Computed values

Compound & Space group & System & Method & Result & experimental value \\
\hline
Mo3S5Se3W & P3m1 & (0001) in-plane biaxial strain of -1.6% & PBE+D3(BJ) & length of lattice vector a 3.145 Å; lattice constant c 24.79 Å; theoretical density 6.796 g cm⁻³; average nearest-neighbour interatomic distance 2.424 Å; distance from molybdenum to the closest atom in its first coordination shell 2.389 Å; longest Mo bond length in the first coordination shell 2.514 Å & - \\
AlCoF6Na & P321 & - & PBE+U & length of lattice vector a 8.808 Å; lattice constant c 4.754 Å & - \\
GaAlB2N4 & P3m1 & - & PBEsol & length of lattice vector a 2.855 Å; lattice constant c 18.95 Å; theoretical density 4.328 g cm⁻³; average nearest-neighbour interatomic distance 1.674 Å; distance from aluminum to the closest atom in its first coordination shell 1.805 Å; longest Al bond length in the first coordination shell 1.891 Å & - \\
wurtzite GaN & P63mc & - & PBE & length of lattice vector a 3.219 Å; lattice constant c 5.244 Å; theoretical density 5.909 g cm⁻³; average nearest-neighbour interatomic distance 1.968 Å; distance from nitrogen to the closest atom in its first coordination shell 1.968 Å; longest N bond length in the first coordination shell 1.976 Å & a = 3.19, c = 5.18 Å (hexagonal), density 6.15 g/cm³ (298 K) \\
iron(III) sulfide (Fe2S3) & R-3c & uniaxially strained by +3% along [0001] & PBEsol & length of lattice vector a 5.721 Å; lattice constant c 14.12 Å; theoretical density 5.173 g cm⁻³; average nearest-neighbour interatomic distance 2.219 Å; distance from sulfur to the closest atom in its first coordination shell 2.219 Å; longest S bond length in the first coordination shell 2.239 Å & unstrained Fe2S3 (phase not stated): density 4.3 g/cm³ (given as specific gravity) \\
Ta7Fe6 & R-3m & +1.6% biaxial strain in the (0001) plane & PBEsol & length of lattice vector a 4.969 Å; lattice constant c 26.13 Å; theoretical density 14.28 g cm⁻³; average nearest-neighbour interatomic distance 2.542 Å; distance from tantalum to the closest atom in its first coordination shell 2.514 Å; longest Ta bond length in the first coordination shell 3.153 Å & - \\
In2NAs & R3m & +1% uniaxial strain along [0001] & r2SCAN & length of lattice vector a 3.888 Å; lattice constant c 39.58 Å; theoretical density 6.127 g cm⁻³; average nearest-neighbour interatomic distance 2.329 Å; distance from indium to the closest atom in its first coordination shell 2.164 Å; longest In bond length in the first coordination shell 2.607 Å & - \\
Ga3In3S2Se4 & Cm & - & r2SCAN+D3(BJ) & length of lattice vector a 16.66 Å; length of lattice vector b 3.814 Å; lattice constant c 12.02 Å; theoretical density 4.942 g cm⁻³; average nearest-neighbour interatomic distance 2.472 Å; interaxial angle β in the conventional cell 124.8 ° & - \\